| Compound | Symmetry | Functional | Result |
|---|---|---|---|
| ordered SrIn₀.₈Ga₀.₂ | P4/mmm, no. 123 | DFT (r2SCAN) | Ga 4p PDOS per atom integrated over occupied states 2.6; occupied Ga 4p band center relative to the Fermi level -1.11 eV |
| C₆H₁₃HgNO₂Se | P2₁, no. 4 | r²SCAN+rVV10 | average QTAIM atomic volume of N 12.0 Å^3; average QTAIM atomic volume of H 6.2 Å^3; average QTAIM atomic volume of Hg 27.2 Å^3; average QTAIM atomic volume of C 8.9 Å^3; average QTAIM atomic volume of O 15.9 Å^3; average QTAIM atomic volume of Se 33.9 Å^3 |
| YbRu₂O₆ | P3̄1m, no. 162 | DFT (r2SCAN) | ab-plane hole mass 7.2 m0; hole eff. mass (c direction) 7.0 m0 |
| Au₂TiAl | P4/mmm, no. 123 | DFT (r2SCAN) | mean Bader charge on gold atoms -1.61 e; mean Bader charge on titanium atoms 1.39 e; mean Bader charge on aluminum atoms 1.82 e |